First-principles data

| Crystal | Symmetry | System | Method | Remark | Result |
|---|---|---|---|---|---|
| Al2PAs | R3m | +2.4% biaxial strain in the (0001) plane, other dimensions held | PET-MAD-S 1.6 (machine-learned potential) | - | energy relative to the unstrained cell 13.46 meV/atom; mean in-plane stress, positive in tension 3.963 GPa |
| ordered Mg0.5Cd0.5Te | No. 115 | [001] axis strained uniaxially by +1.2% | PBE+D3(BJ) | without LO-TO splitting | top optical phonon 272 cm-1 |
| SnZrBa2O6 | No. 123 | - | PBEsol | - | elastic constant C33 296.9 GPa; elastic constant C44 91.10 GPa |
| LuInAsCl | - | sheet | PBE | - | theoretical smallest direct gap 2.205 eV |
| zinc-blende aluminum phosphide | No. 216 | biaxially strained by +0.8% in the (111) plane | GLLB-SC | - | mean electron mass 0.35 m_e |
| SrNdNiO4 | Cmcm | - | PBE+U | - | volume 13.0 Å³/atom |
| NaLaS2 (sodium lanthanum sulfide) | No. 141 | initial symmetry I41/amd | SevenNet-0+D3(BJ) (machine-learned potential) | - | energy of formation -1.98 eV/atom |
| WC-type tantalum nitride | - | [1-100] axis strained uniaxially by +1.6% | vdW-DF | - | lowest optical phonon at the zone centre (negative if imaginary) 480.7 cm⁻¹ |